DFT results

When the Sn_La defect in hexagonal La₂O₃ (space group P3̄m1) (total magnetic moment 0 μB for q = +1 and 1 μB for q = 0, metastable configuration at q = +1) is calculated with DD-r2SCAN (remark: one charge is never the lowest (negative U); such barriers missed their lab check, and real ones can be far lower), the electron capture barrier from Marcus theory (initial charge state +1) is 0.30 eV. We ran DD-r2SCAN on the (Fᵢ + Zn_Si) complex in diamond cubic Si (overall spin moment 2 μB when the defect charge is +1, 1 μB when it is 0) (remark: the spin is unsure; the carrier changes its orbital on the way; from an extrapolated curve; such barriers missed their lab check, and real ones can be far lower) and found that its electron capture barrier from Marcus theory (initial charge state +1) is 1.61 eV, its classical hole trapping barrier from configuration-coordinate potential energy curves, defect charge 0 before capture is 0.03 eV and its Eb (Marcus), hole capture, q = 0 is 0.02 eV. We ran HISS on the As_O defect in monoclinic ZrO₂ (at the O site with 4 Zr neighbors (average distance 2.21 Å), spin moment 1 μB in the +4 charge state and 0 μB in the +3 charge state) (remark: it has rearranged away from the named sites; one charge is never the lowest (negative U); such barriers missed their lab check, and real ones can be far lower) and found that its electron capture barrier from Marcus theory (initial charge state +4) is 2.47 eV.